Calculated properties

compound, system, theory, remark, result
SiH3 adsorbed on Si-terminated tetragonal MoSi2(112) precovered with 14.5 F per nm², 1.24 nm² cell, rev-vdW-DF2, "the surface itself rearranges; the layer rearranges into a higher form than its reference, and a lower one may exist; an adsorbed state may be short-lived; the layer has a lower arrangement that the search missed; may include a further rebuilding of the surface", shortest bond from adsorbate Si to surface Si 2.39 Å; Si-H bond length within the adsorbate 1.49 Å
SiF2/C54-TiSi2(001) adsorption system with a bare substrate, associative (non-dissociative) adsorption at 0.64 nm⁻², r2SCAN+rVV10, "the thin slab distorts; the surface is metastable, as it has a lower form; a bond of the surface opens", shortest bond from adsorbate Si to surface Si 2.28 Å; shortest bond from adsorbate F to surface Ti 2.14 Å; largest change in Si-F bond length on adsorption 0.126 Å
"SiBr surface species on an WSi2(112) slab (tetragonal, Si-terminated)", -, rev-vdW-DF2, -, shortest bond from adsorbate Si to surface Si 2.30 Å; shortest bond from adsorbate Si to surface W 2.51 Å; Si-Br bond length within the adsorbate 2.25 Å
SiH on the mixed nickel/silicon-terminated NiSi (111) surface, -, rev-vdW-DF2, -, shortest bond from adsorbate Si to surface Si 2.37 Å; shortest bond from adsorbate Si to surface Ni 2.50 Å; Si-H bond length within the adsorbate 1.50 Å